Crystal & Symmetry & Case & Method & Remark & Result \\
\hline
Ti$_{3}$S$_{2}$Se$_{3}$Te & P3m1 & - & DFT (PBEsol) & - & D(E) averaged from about 0.2 eV below to about 0.2 eV above E$_{F}$ 0.373 states/eV per atom \\
YSc$_{5}$Al$_{4}$ & P4/mmm & - & PET-OMat-S (machine-learned potential) & without LO-TO splitting & highest Γ-point phonon frequency 278 cm⁻¹ \\
CaPd3Au2 & P6/mmm & - & PET-OMat-S (machine-learned potential) & - & average volume per atom 19.4 Å^3/atom \\
triclinic HfSnTe4 & P-1, No. 2 & - & r²SCAN+D3(BJ) & - & mass density 6.859 g/cm3; mean nearest-neighbor separation 2.895 Å; mean interatomic distance between tellurium and its 3 nearest neighbouring atoms 2.925 Å \\
RuPtGa$_{2}$ & P4/mmm & - & PBEsol+DMFT & - & theoretical electronic band gap 0.00 eV \\
AgLaTe2 & R-3m & - & PET-OMat-S+D3(BJ) (machine-learned potential) & - & B$_{0}$ 48 GPa \\
In$_{4}$Al$_{3}$Sb$_{4}$As$_{3}$ & R3m & constrained to the Ga$_{4}$Al$_{3}$Sb$_{4}$As$_{3}$ lattice & DFT (PBEsol) & - & theoretical electronic band gap 0.00 eV \\
Zr$_{2}$RuRh & Fm$\bar{3}$m & - & SG4 & - & B$_{0}$ 189 GPa \\
Ca$_{4}$La$_{4}$IrRu & I4/mmm & (001) in-plane biaxial strain of -1% & r2SCAN meta-GGA & - & average volume per atom 36.1 Å^3/atom \\
Zn$_{3}$Cu & P6$_{3}$/mmc & - & WC & - & average volume per atom 12.6 Å^3/atom \\
Al$_{2}$In$_{2}$PAsSb$_{2}$ & Fmm2 & - & MACE-MPA-0 (machine-learned potential) & - & average volume per atom 28.5 Å^3/atom \\
K$_{3}$InP$_{2}$ & Ibam & - & DFT (PBEsol) & - & formation energy -0.39 eV/atom \\